Simulation summary

With DD-RSH-CAM, we obtain for Si at a substitutional site in fibrous red P (space group P-1, triclinic) (lattice site 2i, frac. coords [0.08, 0.42, 0.07]) a (+/0) level relative to the valence band maximum of 0.99 eV, a (+/0) level's depth below the conduction band minimum of 1.51 eV, a (0/-) level relative to the valence band maximum of 1.37 eV and a (0/-) level's depth below the conduction band minimum of 1.13 eV.